1. clean Cu(111), reaction SiMe2(nBu)(NMe2) → C8H20NSi* + H* (by C-H scission; SiMe2(nBu)(NMe2) = butyl(dimethylamino)dimethylsilane), slab cell with a surface area of 1.48 nm²: rev-vdW-DF2//r2SCAN+rVV10 (remark: r2SCAN+rVV10 missed its lab check on barriers; a lower path may exist) activation energy Ea referenced to the adsorbed state 1.28 eV, ΔE‡ relative to the separated reactants 0.33 eV
2. a-InGaZnO4 with 6.9 OH/nm², reaction O-GaMe2* + H2O → O-GaMe(OH)* + CH4 (co-reactant's ligand exchange; following O-H* + GaMe3 → O-GaMe2* + CH4; the grafted Ga is bonded to two O of the surface), lateral cell area of 1.16 nm²: ωB97M-V//r2SCAN+rVV10 (remark: r2SCAN+rVV10 missed its lab check on barriers; a lower path may exist; one patch of a glass that a learned potential made; other bonds change too; the barrier may be largely the molecule's release from another site) Ea (relative to the adsorbed state) 1.61 eV, ΔETS with reactants at infinite separation as reference 0.66 eV, reverse reaction barrier relative to the adsorbed product state 1.66 eV
3. a-SiO2 (4.1 OH/nm²), reaction O-H* + MoO2Br2 → O-MoOBr2(OH)*, slab cell with a surface area of 1.45 nm²: ωB97M-V//r2SCAN+rVV10 (remark: r2SCAN+rVV10 missed its lab check on barriers; one patch of a glass that a learned potential made; the slab has a lower form) activation energy Ea referenced to the adsorbed state 0.82 eV, ΔE‡ relative to the separated reactants -0.04 eV
4. clean W(110), reaction Mo(C6H6)2 → Mo(C6H6)* + C6H6* at a full inhibitor layer of acetic acid (bound by AcOH → C2H3O2* + ½ H2; 7.4 per nm²), less one molecule per cell,, slab cell with a surface area of 1.48 nm²: r2SCAN+rVV10 (remark: not checked against measurements; a lower path may exist; a surface atom is drawn up, over an unknown barrier; from a constrained structure, not a true saddle; the inhibitors move aside, over an unknown barrier) activation energy Ea referenced to the adsorbed state 8.90 eV
5. Mo(CO)6-treated amorphous TiO2 (4.1 OH/nm², Mo(CO)5 adsorbed, CO released), reaction Mo(CO)5* + H2 → Mo(CO)4(H2)* + CO, slab cell with a surface area of 1.46 nm²: ωB97M-V//r2SCAN+rVV10 (remark: not checked against measurements; one patch of a glass that a learned potential made; the ligand could probably leave far faster unaided) activation energy Ea referenced to the adsorbed state 0.97 eV, ΔE‡ relative to the separated reactants 0.89 eV
6. otherwise H-passivated Si(110) surface, reaction GeH3Cl(g) → GeH3* + Cl* (dissociative adsorption) at two bonded surface atoms (bare Si and bare Si), lateral cell area of 1.25 nm²: RPBE//r2SCAN+rVV10 (remark: r2SCAN+rVV10 missed its lab check on barriers) Ea (relative to the adsorbed state) 0.08 eV, ΔETS with reactants at infinite separation as reference 0.21 eV, reverse activation barrier Ea(rev) 2.06 eV, overall activation energy, largest rise from any state to a later one 0.21 eV
7. amorphous Si3N4 surface with 4.3 NH2 nm⁻² and 4.3 NH nm⁻², reaction NH2* + benzotriazole → C6H4N3* + NH3, slab cell with a surface area of 1.16 nm²: optB88-vdW//r2SCAN+rVV10 (remark: r2SCAN+rVV10 missed its lab check on barriers; its edge-sharing tetrahedra may be unusually reactive; one patch of a glass that a learned potential made; the saddle may be that of another motion; the slab has a lower form) activation energy Ea referenced to the adsorbed state 1.16 eV, ΔE‡ relative to the separated reactants -0.04 eV
8. unmodified (-111) face of monoclinic-phase HfO2, etch step *HfBr + HBr(g) → *HfBr-Br + H (on 1 O) (HBr splitting its H-Br bond; once the site has reacted with 1 HBr), A = 1.31 nm² per surface cell: rev-vdW-DF2//r2SCAN+rVV10 (remark: not checked against measurements; the saddle may be that of another motion) ΔE‡ from an intermediate 0.37 eV, saddle-point energy relative to the separated reactants -0.33 eV